{"formula": "CaRu2As2", "sg": "I4/mmm, No. 139", "xc": "r²SCAN+rVV10", "ρ [g/cm^3]": 7.29, "E_compound − E_competing phases [meV atom⁻¹]": -73, "cohesive energy per atom [eV per atom]": 5.08, "density of states at the Fermi energy [per eV per atom]": 0.27}
{"formula": "Ba3Sc2O6", "sg": "I4/mmm, No. 139", "xc": "AMSET (r²SCAN's bands fitted to HSE06's, with spin-orbit coupling)", "relative contribution of polar optical phonons to hole scattering in the pure crystal at room temperature [%]": 85, "AMSET p-type PF_best/PF_worst at room temperature and the optimal doping for the best axis": 1000, "maximum p-type power factor along the best axis at room temperature from AMSET [μW/(cm K²)]": 7.1, "σ (p = 10¹⁹ cm⁻³, 300 K, AMSET) [S/cm]": 15, "hole drift mobility μ computed using AMSET at a carrier density of 10¹⁹ cm⁻³ and 300 K [cm² V⁻¹ s⁻¹]": 9}
{"formula": "Fe3Co4Ge", "sg": "Im-3m, No. 229", "xc": "r²SCAN", "ρ [g/cm^3]": 8.54, "E_compound − E_competing phases [meV atom⁻¹]": 16, "cohesive energy per atom [eV per atom]": 4.78, "density of states at the Fermi energy [per eV per atom]": 0.27}
{"formula": "La4Bi2O9", "sg": "P1, No. 1", "xc": "r²SCANh", "total (electronic + ionic) dielectric constant": 18}
{"formula": "lithium calcium germanate (Li2CaGeO4)", "sg": "I-42m, No. 121", "xc": "r²SCAN+rVV10", "net magnetic moment μ [μB per atom]": 0.0}
{"formula": "calcite-type vanadium borate", "xc": "HSE06", "computed lowest direct bandgap [eV]": 2.90}
{"formula": "Zr2Se3 (1 3 1)", "sg": "C2/m, No. 12", "xc": "r²SCAN+rVV10", "surface energy γ [J m-2]": 0.7}
{"formula": "Ti3S", "sg": "Cmcm, No. 63", "xc": "r²SCAN, from the Fermi surface", "⟨ωp⟩ [eV]": 2.47}
{"formula": "BaAu2GeSe4", "sg": "C2221", "xc": "r²SCAN+rVV10", "bulk modulus K [GPa]": 35}
{"formula": "Li2TiO3", "sg": "C2/m", "xc": "r²SCAN", "ρ [g/cm^3]": 3.46, "E_compound − E_competing phases [meV atom⁻¹]": -56, "cohesive energy per atom [eV per atom]": 5.60, "experimental value": "Li2TiO3 (C2/c): density 3.42 g/cm³"}
{"formula": "LiRh2Sb", "sg": "Fm-3m", "xc": "r²SCAN+rVV10", "E_f [eV per atom]": -0.6}
{"formula": "AgBiP2Se6", "sg": "R-3, No. 148", "case": "carriers: electrons", "xc": "HSE06 with spin-orbit coupling where it matters, at 300 K", "m*_DOS,e (HSE06) [m0]": 2.31}
{"formula": "AgIn3Sb2Se2", "sg": "P-4m2, No. 115", "xc": "r²SCAN+rVV10", "E_f [eV per atom]": -0.3}
{"formula": "Nd4OsIn", "sg": "F-43m", "xc": "r²SCAN", "E_f [eV per atom]": -0.3}
{"formula": "ZnIn5S8", "sg": "F-43m, No. 216", "xc": "r²SCAN", "mean atomic volume [Å³/atom]": 23}
{"formula": "vanadium dioxide(M1)", "sg": "P2_1/c, No. 14", "xc": "PBEsol+U, of the electrons alone, at long wavelengths", "double refraction": 0.234, "index of refraction (n)": 3.323, "experimental value": "refractive index 2.76 (at 3400 nm)"}
{"formula": "As2SO6 (0 0 1)", "sg": "P2_12_12, No. 18", "xc": "r²SCAN+D4", "surface energy γ [J m-2]": 0.2}
{"formula": "Heusler Co2VSn", "xc": "r²SCAN", "max. atomic moment [μB]": 1.20, "net magnetization [T]": 0.66, "unsigned degree of spin polarisation at EF [%]": 100, "energy of the lowest non-ferromagnetic order relative to the ferromagnetic state [meV per magnetic atom]": 82, "experimental value": "saturation moment per atom 0.302 μB (L2_1 Heusler)"}
{"formula": "Sr3CaTi4O12", "sg": "Pm", "xc": "r²SCAN with the gap of HSE06, with independent particles", "maximum principal long-wavelength index of refraction": 2.21, "Wemple–DiDomenico oscillator energy [eV]": 7.4}
{"formula": "Pd7B3", "sg": "P6_3mc, No. 186", "xc": "phonons alone in r²SCAN, at 300 K", "r2SCAN electron mean free path at room temperature, including any spin-orbit correction [nm]": 5.7, "resistivity due to electron-phonon scattering at room temperature [μΩ-cm]": 37.51}
{"formula": "Sr2Au2Sn", "sg": "Immm, No. 71", "xc": "r²SCAN+rVV10", "net magnetic moment μ [μB per atom]": 0.0}
{"formula": "Sc2TeS2", "sg": "Immm, No. 71", "xc": "r²SCAN+rVV10", "phonon thermal conductivity κph in the direction where it is highest, from the Boltzmann equation with r2SCAN at room temperature [W m-1 K-1]": 8.27}
{"formula": "Cr4GeS8", "sg": "F-43m, No. 216", "xc": "r²SCAN", "max. atomic moment [μB]": 2.57, "net magnetization [T]": 0.00, "energy of the lowest non-ferromagnetic order relative to the ferromagnetic state [meV per magnetic atom]": -18}
{"formula": "CuSi (1 1 0)", "sg": "Immm, No. 71", "xc": "r²SCAN", "surface energy γ [J m-2]": 0.9}